Simulation summary

compound & system & theory & remark & reaction energy with each species adsorbed separately [eV] \\
\hline
NH$_3$* dissociation to NH$_2$* and H* on Ir(211) with 1.6 preadsorbed methylcyclopentadienyl groups per nm² & simulation cell of 1.82 nm² in the surface plane & optB88-vdW//rev-vdW-DF2 & not checked against measurements & -0.66 \\
reaction Rh(MeCp)(chd)* + H* → Rh(chd)* + MeCpH* on Rh(100) & MeCpH: 1-methylcyclopentadiene, chd: 1,3-cyclohexadiene & r²SCAN+rVV10//rev-vdW-DF2 & this method puts whole depositions too far uphill; an adsorbed state has a lower form, perhaps behind a barrier & -2.38 \\